DFT results

Ba2FeGe2O7 (P-421m), (110) surface, ending in Ba over 2 O, from the bulk band edges by r2SCAN+U -> EA 1.09 eV
rhombohedral ordered ZnTe0.2Se0.8 (R3m), (01-120) surface, Zn5TeSe4-terminated, with Zn5TeSe4 beneath, from the bulk band edges by r2SCAN -> EA 4.15 eV
orthorhombic CaCr2O4 (Pnma), (001) surface, O-terminated, with CaO beneath, from the bulk band edges by HSE06 -> EA 1.75 eV
ζ-Nb2O5, (100) surface, O-terminated, with Nb beneath, from the bulk band edges by HSE06 -> EA 4.64 eV [experiment: Nb2O5 (phase not stated): electron affinity = 4.33 eV]
orthorhombic LaI3 (Cmcm), (001) surface, I-terminated, with LaI beneath, from the bulk band edges by HSE06 -> EA 4.08 eV
Ba4Zr3S10 (I4/mmm), (100) surface, ending in Ba4Zr3S10 over Ba4Zr3S10, from the bulk band edges by r2SCAN+rVV10 -> EA 4.02 eV
Bi2Cu2O2TeSe (P4mm), (101) surface, ending in Se over Cu, from the bulk band edges by HSE06 -> EA 4.58 eV
orthorhombic ordered Mg0.75Hg0.25Se (Pmn2_1), (010) surface, MgHgSe2-terminated, with Mg2Se2 beneath, from the bulk band edges by HSE06 -> EA 4.17 eV
orthorhombic LaAsTe (Pnma), (001) surface, LaTe-terminated, with As beneath, from the bulk band edges by r2SCAN+rVV10 -> EA 3.86 eV
Cu2WO5 (C2/m), (10-1) surface, ending in O over O, from the bulk band edges by HSE06 -> EA 4.76 eV
trigonal ordered W0.5Mo0.5S2 (P-3m1), (0001) surface, S-terminated, with Mo, S, S and W beneath, from the bulk band edges by HSE06 -> EA 4.22 eV
Sr5Sb3F (I4/mcm), (112) surface, ending in Sb over Sr, from the bulk band edges by r2SCAN+rVV10 -> EA 2.57 eV